DFT results

* AlC2Hf (P-6m2): PET-OMat-S (machine-learned potential) formation energy from the elements -0.1 eV atom⁻¹
* B6ScTi2 (R-3m): PET-OMAD-S (machine-learned potential) formation energy from the elements -1.1 eV atom⁻¹
* FeB-type SiTi: DFT (PBE) (remark: doubtful: it includes the strain energy of another functional's geometry) formation energy from the elements -0.8 eV atom⁻¹ [lab value: formation enthalpy = -159 kJ/mol]
* B8Mg3Sc (P6/mmm): DFT (PBEsol) formation energy from the elements -0.3 eV atom⁻¹